{"formula": "Se-substituted In₂O₃ (Ia-3, 6.25% of the In sublattice, dopant concentration 1.9×10²¹ cm⁻³)", "case": "dopants: neutral and periodic, site neighbors: 6 O, lattice: undoped r2SCAN, site symmetry: 1, SOC: off", "xc": "HSE06 on r2SCAN geometries", "remark": "not checked against measurements; another form is close in energy, and other methods may prefer it", "calculated average energy of the next-to-lowest dopant band within the band gap, referenced to the valence-band maximum [eV]": 0.65, "calculated bottom of the second-lowest impurity band in the gap above the valence band edge [eV]": 0.40, "calculated upper edge of the second-lowest in-gap impurity band relative to the VBM [eV]": 0.69, "filling of the second-lowest dopant-induced band in the gap [%]": 100, "fraction on the selenium atom of the second-lowest impurity band in the gap [%]": 18, "weight on atoms neighboring Se of the second-lowest impurity band in the band gap [%]": 64}